Relaxed structures from a DFT study of Pt(CH3)3Cp adsorbed on Si-terminated PtSi(011) (axes b < a < c) precovered with 17.7 Pt per nm²

They can include metastable forms and reference structures, such as a clean host or a free molecule. Learned potentials proposed many of the starting structures, and made any amorphous part.

A slab (C8H14Pt77Si48), relaxed in rev-vdW-DF2 with the first 48 atoms held:
147
Lattice="13.2958 0 0 -5.9615 11.8844 0 0 0 30" pbc="T T F"
Si 6.135 1.099 6
Si 12.101 1.52 6
Si 1.321 4.07 6
Si 7.286 4.491 6
Si -3.494 7.041 6
Si 2.472 7.462 6
Si 4.988 10.012 6
Si -2.342 10.433 6
Pt 3.877 0.831 6.859
Pt 8.06 2.352 6.859
Pt -0.938 3.802 6.859
Pt 3.245 5.323 6.859
Pt 7.544 6.773 6.859
Pt -1.569 8.294 6.859
Pt 2.729 9.744 6.859
Pt 6.912 11.265 6.859
Pt 10.164 0.376 7.21
Pt 1.167 1.826 7.21
Pt 5.35 3.347 7.21
Pt 9.648 4.797 7.21
Pt 0.535 6.318 7.21
Pt 4.834 7.768 7.21
Pt -4.279 9.289 7.21
Pt 0.019 10.739 7.21
Si 7.906 0.108 8.069
Si 10.422 2.658 8.069
Si 3.091 3.079 8.069
Si 5.607 5.629 8.069
Si -1.723 6.051 8.069
Si 0.793 8.601 8.069
Si 6.758 9.022 8.069
Si -4.021 11.572 8.069
Si 4.608 0.151 9.099
Si 7.124 2.701 9.099
Si -0.206 3.122 9.099
Si 2.31 5.672 9.099
Si 8.275 6.093 9.099
Si -2.505 8.643 9.099
Si 3.461 9.065 9.099
Si 5.977 11.615 9.099
Pt 0.567 0.984 9.958
Pt 4.866 2.433 9.958
Pt 9.049 3.955 9.958
Pt 0.051 5.405 9.958
Pt 4.234 6.926 9.958
Pt 8.533 8.376 9.958
Pt -0.58 9.897 9.958
Pt 3.719 11.347 9.958
Pt 11.153 1.949 10.244
Pt 2.165 3.427 10.235
Pt -2.689 6.404 10.249
Pt 1.526 7.893 10.245
Pt 5.836 9.372 10.242
Pt 6.941 0.463 10.254
Pt 6.341 4.944 10.308
Pt -3.285 10.891 10.3
Si 8.88 1.697 11.127
Si -1.945 4.263 11.07
Si -0.745 7.632 11.113
Si 1.723 10.206 11.075
Si 2.923 1.275 11.191
Si 4.108 4.627 11.204
Si 6.58 7.218 11.197
Si 7.784 10.563 11.217
Si 0.795 4.652 12.205
Si 4.47 10.599 12.21
Si -0.419 1.237 12.31
Si 5.504 1.674 12.262
Si 8.004 4.271 12.275
Si 3.274 7.196 12.31
Si 9.161 7.625 12.26
Si -1.611 10.219 12.271
Pt 1.558 2.464 12.805
Pt 5.251 8.427 12.831
Pt 10.459 1.04 12.917
Pt 0.834 6.981 12.916
Pt 10.041 5.443 12.96
Pt 0.423 11.384 12.984
Pt -1.191 3.471 13.131
Pt 2.488 9.407 13.13
Pt -3.943 9.893 13.142
Pt 5.67 3.943 13.152
Pt -1.81 7.955 13.224
Pt 7.812 2.017 13.251
Pt 3.059 5.039 13.253
Pt 6.748 10.962 13.287
Pt 3.616 0.494 13.368
Pt 7.278 6.437 13.372
Si 9.796 3.273 14.177
Si -0.968 5.787 14.232
Si 0.176 9.206 14.17
Si 2.688 11.724 14.229
Si 4.382 2.443 14.696
Si 8.023 8.393 14.694
Pt 0.073 1.537 14.925
Si 5.446 5.666 14.919
Pt 3.787 7.447 14.911
Si -4.24 11.662 14.871
Pt 2.237 3.328 15.352
Pt 1.571 5.922 15.438
Pt 5.258 11.853 15.447
Pt 5.98 9.246 15.454
Pt -3.221 7.852 15.719
Pt -0.292 4.147 15.837
Pt 3.402 10.07 15.802
Pt 6.443 1.88 15.87
Pt 10.495 5.199 15.87
Pt 0.892 11.118 15.93
Pt 11 2.489 16.043
Pt 1.379 8.425 16.034
Pt 4.424 0.163 16.125
Pt 8.045 6.142 16.122
Pt 8.55 3.468 16.186
Pt -1.079 9.403 16.17
Pt 8.911 0.846 16.344
Pt -0.742 6.799 16.361
Pt 3.745 5.245 16.624
Pt -3.445 10.316 16.65
Pt 7.408 11.213 16.691
Pt 6.204 4.368 16.759
Pt 2.046 1.108 16.873
Pt 5.672 7.065 16.991
Pt 4.178 2.677 17.092
Pt 7.83 8.65 17.38
H 3.7 8.429 18.05
H 4.56 10.022 18.121
H 9.723 5.942 18.34
C 4.246 9.136 18.699
H -3.298 8.552 18.899
C 9.082 6.531 18.996
C 9.056 8.002 19.026
Pt 5.982 8.301 19.473
H 3.57 9.442 19.511
H 4.989 5.969 19.943
C 8.24 6.04 19.964
H 8.019 4.989 20.147
H 3.65 7.164 20.109
C 8.197 8.349 20.168
C 4.69 6.937 20.368
C 7.692 7.146 20.712
H 8.244 9.315 20.667
H 5.867 10.492 20.84
C 5.609 9.468 21.145
H 4.555 9.416 21.441
H 4.825 6.95 21.457
H 7.179 7.045 21.666
H 6.248 9.136 21.974

A slab (C8H14Pt77Si48), relaxed in rev-vdW-DF2 with the first 48 atoms held:
147
Lattice="13.2958 0 0 -5.9615 11.8844 0 0 0 30" pbc="T T F"
Si 6.135 1.099 6
Si 12.101 1.52 6
Si 1.321 4.07 6
Si 7.286 4.491 6
Si -3.494 7.041 6
Si 2.472 7.462 6
Si 4.988 10.012 6
Si -2.342 10.433 6
Pt 3.877 0.831 6.859
Pt 8.06 2.352 6.859
Pt -0.938 3.802 6.859
Pt 3.245 5.323 6.859
Pt 7.544 6.773 6.859
Pt -1.569 8.294 6.859
Pt 2.729 9.744 6.859
Pt 6.912 11.265 6.859
Pt 10.164 0.376 7.21
Pt 1.167 1.826 7.21
Pt 5.35 3.347 7.21
Pt 9.648 4.797 7.21
Pt 0.535 6.318 7.21
Pt 4.834 7.768 7.21
Pt -4.279 9.289 7.21
Pt 0.019 10.739 7.21
Si 7.906 0.108 8.069
Si 10.422 2.658 8.069
Si 3.091 3.079 8.069
Si 5.607 5.629 8.069
Si -1.723 6.051 8.069
Si 0.793 8.601 8.069
Si 6.758 9.022 8.069
Si -4.021 11.572 8.069
Si 4.608 0.151 9.099
Si 7.124 2.701 9.099
Si -0.206 3.122 9.099
Si 2.31 5.672 9.099
Si 8.275 6.093 9.099
Si -2.505 8.643 9.099
Si 3.461 9.065 9.099
Si 5.977 11.615 9.099
Pt 0.567 0.984 9.958
Pt 4.866 2.433 9.958
Pt 9.049 3.955 9.958
Pt 0.051 5.405 9.958
Pt 4.234 6.926 9.958
Pt 8.533 8.376 9.958
Pt -0.58 9.897 9.958
Pt 3.719 11.347 9.958
Pt 11.151 1.945 10.247
Pt 2.16 3.429 10.237
Pt 1.526 7.889 10.237
Pt 5.836 9.37 10.239
Pt 6.942 0.466 10.258
Pt 6.344 4.95 10.307
Pt -2.687 6.403 10.251
Pt -3.291 10.887 10.303
Si 8.886 1.69 11.132
Si -1.948 4.262 11.073
Si -0.744 7.635 11.118
Si 1.723 10.202 11.063
Si 2.913 1.282 11.169
Si 4.112 4.626 11.201
Si 6.592 7.216 11.192
Si 7.781 10.567 11.222
Si 0.802 4.642 12.209
Si 4.464 10.585 12.201
Si -0.407 1.228 12.313
Si 5.517 1.692 12.259
Si 8.03 4.285 12.272
Si 3.268 7.14 12.337
Si 9.178 7.648 12.265
Si -1.616 10.226 12.271
Pt 1.555 2.45 12.818
Pt 5.236 8.399 12.812
Pt 10.456 1.019 12.941
Pt 0.829 6.971 12.909
Pt 10.06 5.456 12.983
Pt 0.44 11.393 12.966
Pt -1.188 3.441 13.119
Pt 5.714 3.96 13.139
Pt 2.488 9.38 13.105
Pt -1.814 7.969 13.231
Pt -3.958 9.926 13.176
Pt 3.635 0.511 13.312
Pt 7.836 2.027 13.253
Pt 3.073 4.972 13.269
Pt 6.708 10.968 13.268
Pt 7.307 6.457 13.37
Si 0.188 9.201 14.145
Si 9.806 3.279 14.192
Si -0.986 5.779 14.216
Si 2.687 11.704 14.212
Si 4.479 2.445 14.699
Si 8.053 8.428 14.682
Pt 3.792 7.4 14.907
Pt 0.18 1.429 14.956
Si 5.553 5.639 14.977
Si -4.044 11.653 15.041
Pt 2.373 3.167 15.363
Pt 1.595 5.84 15.423
Pt 5.907 9.23 15.38
Pt 5.271 11.819 15.487
Pt -0.255 4.065 15.742
Pt -3.2 7.751 15.775
Pt 3.376 10.046 15.789
Pt 0.836 11.101 15.844
Pt 10.52 5.108 15.925
Pt 6.352 1.859 15.985
Pt 11.006 2.428 16.027
Pt 1.379 8.372 15.996
Pt 4.29 0.174 16.051
Pt 8.081 6.038 16.149
Pt -1.08 9.345 16.145
Pt 8.541 3.394 16.216
Pt 8.877 0.799 16.338
Pt -0.714 6.726 16.344
Pt 3.786 5.175 16.548
Pt 7.446 11.137 16.666
Pt -3.413 10.2 16.787
Pt 6.219 4.319 16.878
Pt 5.711 7.013 16.929
Pt 7.858 8.547 17.094
Pt 2.08 0.999 17.348
Pt 4.149 2.7 17.542
H 0.652 3.298 17.789
H -0.498 10.732 18.349
C 1.375 2.755 18.413
H 6.404 0.372 18.501
C 2.632 3.387 18.899
H 2.693 4.484 18.904
C -0.235 11.563 19.021
H 0.074 1.167 19.305
C 1.043 1.663 19.265
Pt 4.03 0.74 19.554
H -3.491 10.557 19.806
H 0.264 11.152 19.91
C 2.941 2.683 20.157
H -1.816 10.04 20.226
C 2.015 1.637 20.357
C -2.581 10.811 20.366
H 3.602 3.102 20.912
H 5.772 1.781 21.185
H 1.865 1.082 21.281
C 5.012 1.004 21.353
H -2.8 10.942 21.434
H 5.488 0.074 21.678
H 4.284 1.33 22.108

A slab (C8H14Pt77Si48), relaxed in rev-vdW-DF2 with the first 48 atoms held:
147
Lattice="13.2958 0 0 -5.9615 11.8844 0 0 0 30" pbc="T T F"
Si 6.135 1.099 6
Si 12.101 1.52 6
Si 1.321 4.07 6
Si 7.286 4.491 6
Si -3.494 7.041 6
Si 2.472 7.462 6
Si 4.988 10.012 6
Si -2.342 10.433 6
Pt 3.877 0.831 6.859
Pt 8.06 2.352 6.859
Pt -0.938 3.802 6.859
Pt 3.245 5.323 6.859
Pt 7.544 6.773 6.859
Pt -1.569 8.294 6.859
Pt 2.729 9.744 6.859
Pt 6.912 11.265 6.859
Pt 10.164 0.376 7.21
Pt 1.167 1.826 7.21
Pt 5.35 3.347 7.21
Pt 9.648 4.797 7.21
Pt 0.535 6.318 7.21
Pt 4.834 7.768 7.21
Pt -4.279 9.289 7.21
Pt 0.019 10.739 7.21
Si 7.906 0.108 8.069
Si 10.422 2.658 8.069
Si 3.091 3.079 8.069
Si 5.607 5.629 8.069
Si -1.723 6.051 8.069
Si 0.793 8.601 8.069
Si 6.758 9.022 8.069
Si -4.021 11.572 8.069
Si 4.608 0.151 9.099
Si 7.124 2.701 9.099
Si -0.206 3.122 9.099
Si 2.31 5.672 9.099
Si 8.275 6.093 9.099
Si -2.505 8.643 9.099
Si 3.461 9.065 9.099
Si 5.977 11.615 9.099
Pt 0.567 0.984 9.958
Pt 4.866 2.433 9.958
Pt 9.049 3.955 9.958
Pt 0.051 5.405 9.958
Pt 4.234 6.926 9.958
Pt 8.533 8.376 9.958
Pt -0.58 9.897 9.958
Pt 3.719 11.347 9.958
Pt 2.164 3.435 10.236
Pt -2.697 6.403 10.245
Pt 1.533 7.893 10.238
Pt 5.842 9.374 10.241
Pt 6.951 0.467 10.256
Pt 11.146 1.945 10.263
Pt 6.352 4.949 10.318
Pt -3.308 10.879 10.28
Si 2.942 1.268 11.13
Si -1.966 4.269 11.065
Si -0.744 7.622 11.094
Si 1.731 10.205 11.063
Si 8.896 1.685 11.168
Si 4.121 4.635 11.193
Si 6.587 7.218 11.222
Si 7.756 10.572 11.25
Si 5.578 1.726 12.237
Si 0.791 4.616 12.205
Si -1.568 10.191 12.238
Si 4.426 10.612 12.242
Si -0.497 1.194 12.282
Si 8.024 4.3 12.304
Si 3.269 7.159 12.326
Si 9.16 7.642 12.276
Pt 1.506 2.375 12.755
Pt 5.22 8.433 12.817
Pt 0.831 6.955 12.874
Pt 10.45 1.026 13.035
Pt 10.037 5.452 13
Pt 0.431 11.406 12.965
Pt -1.217 3.494 13.117
Pt 2.451 9.381 13.13
Pt -3.891 9.959 13.057
Pt 5.701 3.984 13.154
Pt 3.046 4.981 13.235
Pt -1.813 7.92 13.199
Pt 3.701 0.522 13.283
Pt 7.836 2.043 13.285
Pt 7.298 6.486 13.416
Pt 6.684 10.926 13.354
Si 0.157 9.173 14.121
Si -0.978 5.745 14.247
Si 2.663 11.697 14.231
Si 9.828 3.266 14.294
Si 1.665 0.1 14.504
Si 4.41 2.488 14.652
Si 8.062 8.565 14.669
Pt -0.178 1.478 14.841
Pt 3.714 7.346 14.88
Si 5.508 5.661 15
Pt 2.176 3.254 15.261
Pt 1.481 5.839 15.372
Pt 5.938 9.062 15.416
Pt -3.305 7.629 15.651
Pt 3.434 9.979 15.754
Pt 0.817 11.012 15.836
Pt 6.406 1.732 15.905
Pt -0.358 4.043 15.869
Pt 4.301 0.052 15.991
Pt 10.445 5.034 15.995
Pt 1.297 8.364 15.984
Pt -1.25 9.314 16.001
Pt -3.788 10.235 15.996
Pt 5.508 11.613 16.103
Pt 10.961 2.331 16.19
Pt 7.995 5.977 16.221
Pt 8.491 3.316 16.269
Pt 8.916 0.679 16.375
Pt -0.812 6.716 16.363
Pt 3.67 5.129 16.561
Pt 1.865 1.018 16.694
Pt 6.122 4.221 16.807
Pt 4.082 2.529 17.009
Pt 5.601 6.916 17.028
Pt 7.77 8.512 17.335
Pt 7.52 11.112 17.719
Pt 4.765 9.359 18.143
H 2.429 8.213 18.242
H 2.214 10.014 18.344
H -3.054 8.476 18.581
C 2.775 9.149 18.714
C -3.989 8.979 18.832
H -3.218 11.106 18.844
C -4.084 10.456 18.977
H 3.732 11.553 19.185
H 4.139 7.179 19.519
C 4.57 10.922 19.512
H 5.504 11.496 19.47
H 5.904 7.484 19.661
C 4.91 7.944 19.68
C 8.289 8.415 19.68
H 2.686 9.069 19.805
H 8.202 7.358 19.926
C -5.167 10.717 19.894
C 7.586 9.471 20.31
H -5.352 11.668 20.392
H 4.389 10.536 20.526
H 4.738 8.432 20.651
H 6.767 9.354 21.013

A slab (C8H14Pt77Si48), relaxed in rev-vdW-DF2 with the first 48 atoms held:
147
Lattice="13.2958 0 0 -5.9615 11.8844 0 0 0 30" pbc="T T F"
Si 6.135 1.099 6
Si 12.101 1.52 6
Si 1.321 4.07 6
Si 7.286 4.491 6
Si -3.494 7.041 6
Si 2.472 7.462 6
Si 4.988 10.012 6
Si -2.342 10.433 6
Pt 3.877 0.831 6.859
Pt 8.06 2.352 6.859
Pt -0.938 3.802 6.859
Pt 3.245 5.323 6.859
Pt 7.544 6.773 6.859
Pt -1.569 8.294 6.859
Pt 2.729 9.744 6.859
Pt 6.912 11.265 6.859
Pt 10.164 0.376 7.21
Pt 1.167 1.826 7.21
Pt 5.35 3.347 7.21
Pt 9.648 4.797 7.21
Pt 0.535 6.318 7.21
Pt 4.834 7.768 7.21
Pt -4.279 9.289 7.21
Pt 0.019 10.739 7.21
Si 7.906 0.108 8.069
Si 10.422 2.658 8.069
Si 3.091 3.079 8.069
Si 5.607 5.629 8.069
Si -1.723 6.051 8.069
Si 0.793 8.601 8.069
Si 6.758 9.022 8.069
Si -4.021 11.572 8.069
Si 4.608 0.151 9.099
Si 7.124 2.701 9.099
Si -0.206 3.122 9.099
Si 2.31 5.672 9.099
Si 8.275 6.093 9.099
Si -2.505 8.643 9.099
Si 3.461 9.065 9.099
Si 5.977 11.615 9.099
Pt 0.567 0.984 9.958
Pt 4.866 2.433 9.958
Pt 9.049 3.955 9.958
Pt 0.051 5.405 9.958
Pt 4.234 6.926 9.958
Pt 8.533 8.376 9.958
Pt -0.58 9.897 9.958
Pt 3.719 11.347 9.958
Pt 11.157 1.95 10.243
Pt 2.168 3.433 10.246
Pt 1.525 7.891 10.242
Pt 5.832 9.37 10.233
Pt 6.94 0.459 10.251
Pt 6.342 4.947 10.299
Pt -2.687 6.405 10.254
Pt -3.291 10.886 10.306
Si 8.89 1.685 11.111
Si -1.943 4.264 11.071
Si -0.747 7.638 11.127
Si 1.722 10.203 11.073
Si 2.903 1.281 11.188
Si 4.117 4.62 11.223
Si 6.59 7.216 11.189
Si 7.774 10.569 11.204
Si 0.806 4.661 12.211
Si 4.461 10.593 12.206
Si -0.379 1.256 12.32
Si 5.496 1.678 12.253
Si 8.023 4.272 12.269
Si 3.253 7.171 12.319
Si 9.173 7.614 12.26
Si -1.619 10.207 12.272
Pt 1.595 2.499 12.848
Pt 5.229 8.408 12.804
Pt 10.47 1.033 12.92
Pt 0.837 6.983 12.915
Pt 10.053 5.44 12.983
Pt 0.415 11.382 12.967
Pt -1.176 3.463 13.122
Pt 5.692 3.944 13.136
Pt 2.478 9.412 13.133
Pt -3.96 9.885 13.149
Pt 7.824 2.005 13.218
Pt -1.815 7.957 13.249
Pt 3.607 0.491 13.344
Pt 3.091 5.008 13.307
Pt 6.726 10.982 13.256
Pt 7.285 6.433 13.363
Si 9.809 3.256 14.164
Si -0.974 5.785 14.224
Si 0.172 9.213 14.182
Si 2.697 11.726 14.238
Si 4.336 2.44 14.674
Si 8.048 8.385 14.689
Pt 0.127 1.492 14.907
Si 5.387 5.718 14.861
Pt 3.739 7.478 14.92
Si -4.178 11.614 14.918
Pt 1.593 5.901 15.448
Pt 5.907 9.268 15.356
Pt 5.241 11.857 15.446
Pt 2.327 3.284 15.515
Pt 6.401 1.907 15.677
Pt -0.263 4.115 15.781
Pt 3.376 10.085 15.84
Pt 10.525 5.167 15.922
Pt -3.182 7.813 15.854
Pt 0.866 11.139 15.893
Pt 11.009 2.477 16.029
Pt 1.373 8.425 16.048
Pt 4.374 0.2 16.078
Pt 8.096 6.097 16.115
Pt 8.551 3.454 16.163
Pt -1.075 9.405 16.188
Pt -0.716 6.78 16.344
Pt 8.886 0.853 16.364
Pt 6.188 4.368 16.633
Pt 7.416 11.181 16.635
Pt 3.751 5.282 16.69
Pt -3.419 10.302 16.742
Pt 5.723 7.046 16.867
Pt 2.03 1.087 17.026
Pt 7.854 8.611 17.085
Pt 4.156 2.724 17.435
H 0.192 3.544 17.827
H 6.483 1.54 18.336
H -0.353 1.886 18.332
C 0.118 2.821 18.671
C 5.537 1.589 18.877
H 1.697 5.03 18.942
H -0.93 11.296 19.105
C 4.865 0.439 19.422
Pt 2.059 2.496 19.382
C 5.019 2.761 19.528
H -0.501 3.285 19.454
H 5.534 3.72 19.593
C 1.996 4.502 19.858
H 2.999 4.809 20.175
C 3.986 0.872 20.406
C 4.02 2.314 20.491
H 1.26 4.663 20.657
H 0.636 0.984 20.927
H 3.362 0.225 21.021
C 1.077 1.974 21.121
H 0.281 2.687 21.368
H 3.817 2.874 21.404
H 1.8 1.918 21.945

A slab (C8H14Pt77Si48), relaxed in rev-vdW-DF2 with the first 48 atoms held:
147
Lattice="13.2958 0 0 -5.9615 11.8844 0 0 0 30" pbc="T T F"
Si 6.135 1.099 6
Si 12.101 1.52 6
Si 1.321 4.07 6
Si 7.286 4.491 6
Si -3.494 7.041 6
Si 2.472 7.462 6
Si 4.988 10.012 6
Si -2.342 10.433 6
Pt 3.877 0.831 6.859
Pt 8.06 2.352 6.859
Pt -0.938 3.802 6.859
Pt 3.245 5.323 6.859
Pt 7.544 6.773 6.859
Pt -1.569 8.294 6.859
Pt 2.729 9.744 6.859
Pt 6.912 11.265 6.859
Pt 10.164 0.376 7.21
Pt 1.167 1.826 7.21
Pt 5.35 3.347 7.21
Pt 9.648 4.797 7.21
Pt 0.535 6.318 7.21
Pt 4.834 7.768 7.21
Pt -4.279 9.289 7.21
Pt 0.019 10.739 7.21
Si 7.906 0.108 8.069
Si 10.422 2.658 8.069
Si 3.091 3.079 8.069
Si 5.607 5.629 8.069
Si -1.723 6.051 8.069
Si 0.793 8.601 8.069
Si 6.758 9.022 8.069
Si -4.021 11.572 8.069
Si 4.608 0.151 9.099
Si 7.124 2.701 9.099
Si -0.206 3.122 9.099
Si 2.31 5.672 9.099
Si 8.275 6.093 9.099
Si -2.505 8.643 9.099
Si 3.461 9.065 9.099
Si 5.977 11.615 9.099
Pt 0.567 0.984 9.958
Pt 4.866 2.433 9.958
Pt 9.049 3.955 9.958
Pt 0.051 5.405 9.958
Pt 4.234 6.926 9.958
Pt 8.533 8.376 9.958
Pt -0.58 9.897 9.958
Pt 3.719 11.347 9.958
Pt 11.151 1.949 10.238
Pt 2.166 3.428 10.232
Pt 1.526 7.892 10.244
Pt 5.831 9.379 10.24
Pt 6.943 0.464 10.257
Pt 6.338 4.942 10.308
Pt -2.689 6.4 10.254
Pt -3.282 10.89 10.292
Si 8.874 1.703 11.132
Si -1.945 4.258 11.073
Si -0.741 7.629 11.116
Si 1.723 10.207 11.074
Si 2.93 1.272 11.188
Si 4.113 4.622 11.212
Si 6.569 7.225 11.168
Si 7.785 10.565 11.206
Si 0.79 4.649 12.205
Si 9.175 7.615 12.245
Si 4.474 10.603 12.213
Si -0.43 1.21 12.322
Si 5.512 1.692 12.27
Si 8.011 4.259 12.277
Si 3.279 7.185 12.333
Si -1.592 10.217 12.272
Pt 1.546 2.45 12.789
Pt 5.254 8.429 12.829
Pt 10.461 1.048 12.897
Pt 0.838 6.978 12.921
Pt 10.046 5.437 12.972
Pt 0.425 11.391 12.992
Pt -1.191 3.473 13.136
Pt 2.492 9.408 13.123
Pt -3.918 9.884 13.105
Pt 5.672 3.962 13.175
Pt -1.801 7.948 13.228
Pt 7.816 2.015 13.267
Pt 3.043 5.018 13.252
Pt 7.286 6.439 13.309
Pt 6.77 10.913 13.299
Pt 3.621 0.5 13.368
Si 9.8 3.268 14.204
Si -0.974 5.776 14.247
Si 0.188 9.196 14.174
Si 2.71 11.72 14.246
Si 4.389 2.461 14.687
Si 8.021 8.389 14.657
Si -4.252 11.643 14.834
Pt 0.048 1.506 14.902
Pt 3.817 7.37 14.884
Si 5.595 5.695 15.026
Pt 2.218 3.278 15.339
Pt 1.555 5.876 15.435
Pt 5.224 11.795 15.39
Pt 5.986 9.172 15.483
Pt -3.258 7.79 15.694
Pt -0.315 4.102 15.841
Pt 3.395 9.99 15.783
Pt 6.433 1.82 15.853
Pt 10.456 5.155 15.892
Pt 0.886 11.056 15.924
Pt 1.365 8.366 16.036
Pt 4.416 0.101 16.107
Pt 10.986 2.428 16.06
Pt 7.977 6.105 16.091
Pt 8.542 3.407 16.223
Pt -1.097 9.343 16.164
Pt 8.9 0.783 16.381
Pt -0.765 6.746 16.382
Pt 3.758 5.16 16.554
Pt -3.466 10.261 16.584
Pt 7.396 11.184 16.646
Pt 6.207 4.273 16.833
Pt 2.041 1.054 16.853
Pt 4.166 2.606 17.082
Pt 5.661 6.998 17.128
Pt 7.802 8.629 17.454
H 3.864 9.298 18.005
H 3.954 7.487 18.094
H 9.741 7.037 18.415
H 5.503 10.959 18.386
C 4.102 8.451 18.679
C 8.916 7.478 18.978
H -3.646 9.59 19.287
H 3.318 8.374 19.451
C -4.402 8.829 19.483
C 5.542 10.688 19.453
Pt 5.963 8.669 19.579
H 7.829 5.63 19.681
C 8.027 6.692 19.809
H 4.576 10.911 19.925
H 6.359 11.216 19.961
C 7.992 8.867 20.612
C 7.539 7.513 20.836
H 4.035 9.312 21.314
H 7.966 9.674 21.342
C 4.916 8.663 21.382
H 4.598 7.63 21.584
H 6.987 7.166 21.706
H 5.577 9.024 22.182

A slab (Pt76Si48), relaxed in rev-vdW-DF2 with the first 48 atoms held:
124
Lattice="13.2958 0 0 -5.9615 11.8844 0 0 0 30" pbc="T T F"
Si 6.135 1.099 6
Si 12.101 1.52 6
Si 1.321 4.07 6
Si 7.286 4.491 6
Si -3.494 7.041 6
Si 2.472 7.462 6
Si 4.988 10.012 6
Si -2.342 10.433 6
Pt 3.877 0.831 6.859
Pt 8.06 2.352 6.859
Pt -0.938 3.802 6.859
Pt 3.245 5.323 6.859
Pt 7.544 6.773 6.859
Pt -1.569 8.294 6.859
Pt 2.729 9.744 6.859
Pt 6.912 11.265 6.859
Pt 10.164 0.376 7.21
Pt 1.167 1.826 7.21
Pt 5.35 3.347 7.21
Pt 9.648 4.797 7.21
Pt 0.535 6.318 7.21
Pt 4.834 7.768 7.21
Pt -4.279 9.289 7.21
Pt 0.019 10.739 7.21
Si 7.906 0.108 8.069
Si 10.422 2.658 8.069
Si 3.091 3.079 8.069
Si 5.607 5.629 8.069
Si -1.723 6.051 8.069
Si 0.793 8.601 8.069
Si 6.758 9.022 8.069
Si -4.021 11.572 8.069
Si 4.608 0.151 9.099
Si 7.124 2.701 9.099
Si -0.206 3.122 9.099
Si 2.31 5.672 9.099
Si 8.275 6.093 9.099
Si -2.505 8.643 9.099
Si 3.461 9.065 9.099
Si 5.977 11.615 9.099
Pt 0.567 0.984 9.958
Pt 4.866 2.433 9.958
Pt 9.049 3.955 9.958
Pt 0.051 5.405 9.958
Pt 4.234 6.926 9.958
Pt 8.533 8.376 9.958
Pt -0.58 9.897 9.958
Pt 3.719 11.347 9.958
Pt 11.151 1.951 10.249
Pt 2.164 3.428 10.229
Pt 1.522 7.894 10.249
Pt 5.832 9.37 10.229
Pt 6.941 0.462 10.256
Pt 6.344 4.946 10.309
Pt -2.688 6.405 10.256
Pt -3.284 10.888 10.308
Si 8.88 1.694 11.129
Si -1.948 4.265 11.078
Si -0.749 7.637 11.129
Si 1.719 10.207 11.078
Si 2.926 1.275 11.19
Si 4.111 4.627 11.199
Si 6.593 7.216 11.19
Si 7.779 10.568 11.199
Si 0.788 4.661 12.209
Si 4.456 10.602 12.209
Si -0.424 1.251 12.3
Si 5.506 1.674 12.26
Si 8.015 4.268 12.279
Si 3.242 7.191 12.303
Si 9.172 7.617 12.26
Si -1.614 10.21 12.28
Pt 1.559 2.468 12.793
Pt 5.225 8.41 12.793
Pt 10.453 1.044 12.925
Pt 0.822 6.988 12.925
Pt 10.043 5.437 12.991
Pt 0.414 11.379 12.991
Pt -1.19 3.479 13.138
Pt 5.677 3.947 13.144
Pt 2.478 9.422 13.138
Pt -3.952 9.89 13.144
Pt 3.057 5.031 13.248
Pt 6.724 10.976 13.247
Pt 7.813 2.012 13.251
Pt -1.817 7.955 13.251
Pt 3.617 0.496 13.37
Pt 7.284 6.437 13.37
Si 9.796 3.269 14.199
Si 0.167 9.211 14.2
Si -0.985 5.79 14.263
Si 2.685 11.73 14.262
Si 4.389 2.449 14.681
Si 8.057 8.389 14.683
Pt 0.076 1.511 14.894
Si 5.42 5.685 14.902
Pt 3.743 7.452 14.893
Si -4.212 11.628 14.899
Pt 2.237 3.302 15.337
Pt 5.906 9.245 15.333
Pt 1.571 5.896 15.433
Pt 5.239 11.837 15.434
Pt 6.453 1.861 15.817
Pt -0.28 4.116 15.841
Pt -3.176 7.803 15.818
Pt 3.388 10.057 15.841
Pt 11.01 2.461 16.049
Pt 10.525 5.159 15.952
Pt 1.382 8.403 16.049
Pt 0.897 11.101 15.951
Pt 4.43 0.142 16.131
Pt 8.097 6.085 16.133
Pt 8.564 3.441 16.212
Pt -1.064 9.383 16.213
Pt 8.912 0.824 16.389
Pt -0.716 6.766 16.392
Pt 3.74 5.233 16.63
Pt 7.407 11.176 16.633
Pt 6.203 4.351 16.708
Pt -3.426 10.294 16.704
Pt 2.045 1.089 16.868
Pt 5.711 7.033 16.868
Pt 4.184 2.661 17.064
Pt 7.851 8.604 17.067
